At the DFT-r2SCAN level, Si5CGe4 (space group R3m, #160) (-2% uniaxial strain along [0001]) shows a mean ε_trans of 0.372 %.